DFT results

Task: estimate the r2SCAN+rVV10 result for Al(CH3)3 adsorbed on the bare Cu(111) surface (associative (non-dissociative) adsorption at 1.14 nm⁻²).
Answer: shortest bond from adsorbate Al to surface Cu 2.52 Å, shortest bond from adsorbate C to surface Cu 2.18 Å, largest change in Al-C bond length on adsorption 0.171 Å and largest change in C-H bond length on adsorption 0.016 Å